| crystal | space group | system | functional | remark | result | measured |
|---|---|---|---|---|---|---|
| tetragonal CrPt$_{6}$Pb | P4/mmm | - | PBEsol+DMFT | - | largest screened d-shell local moment in the paramagnetic phase 3.465 μB; instantaneous d-shell moment (maximum over sites) 3.711 μB | - |
| cubic Cs$_{6}$TaNbPo$_{8}$ | P-43m | - | r²SCAN | - | atomic volume 51.7 A^3/atom | - |
| orthorhombic Ge$_{2}$Se$_{3}$ | Pnma | using the Ge$_{2}$S$_{3}$ cell parameters | HSE06 | - | calculated electronic band gap 0.00 eV | unstrained Ge2Se3 (amorphous): optical gap = 1.8 eV |
| rhombohedral Sr$_{3}$RuS$_{6}$ | R-3c | - | PBEsol | - | atomic volume 21.2 A^3/atom | - |
| trigonal PtNiCu$_{2}$Al$_{6}$ | P3m1 | - | rSCAN | doubtful: it includes the strain energy of another functional's geometry | formation enthalpy -0.55 eV per atom | - |
| cubic PbHfO3 | Pm-3m | - | r²SCAN | - | total energy with respect to the P4mm structure 24.13 meV/atom | - |
| MgSiO$_{3}$ ilmenite | - | biaxially strained by +1.5% in the (11-20) plane | HSE06 | - | calculated electronic band gap 7.89 eV | unstrained MgSiO3 (enstatite, Pbca): band gap = 8.8 eV (300 K, normal-incidence specular reflectance) |
| monoclinic C$_{18}$H$_{14}$N$_{2}$O$_{2}$Se$_{2}$ | P2$_{1}$/c | - | HLE17 | - | directionally averaged hole effective mass (harmonic mean) 6.120 m0 | - |